Formula; Symmetry; Theory; Remark; Highest-frequency Γ mode without LO–TO splitting [cm⁻¹]
ordered MgS0.5Se0.5; P6_3mc, no. 186; SevenNet-l3i5 (machine-learned potential); without LO-TO splitting; 368
BAlN2; Pmn2_1, no. 31; GGA-PBEsol; without LO-TO splitting; 993